According to HSE, a beryllium substitutional on magnesium in MgAl2O4 spinel [Fd-3m, #227] has a shortest Be–O separation, defect charge +2 of 1.66 angstrom, a magnitude of the Be displacement from its lattice site for defect charge +2 of 0.30 angstrom, a shortest Be–O separation, defect charge +1 of 1.63 angstrom and a magnitude of the Be displacement from its lattice site for defect charge +1 of 0.51 angstrom.